PBEsol+DMFT run on tetragonal Ti₃Au₄(100) (I4/mmm, no. 139), 5.0 Å thin film finished: maximum dynamically screened moment of a d shell in the paramagnetic state = 0.838 μ_B, highest instantaneous on-site magnetic moment of the d electrons = 1.809 μ_B, quasiparticle mass renormalisation = 1.486
HISS run on orthorhombic Co₅NiGa₆(010) (Cmmm, no. 65), 6.0 Å thin film finished: calculated band gap = 0.0 eV